rhombohedral Al3Ag5 [R3m], Ga_Al center (site 1 of 3), site fraction 1/12 by GGA-PBEsol → ΔE_sub 0.07 eV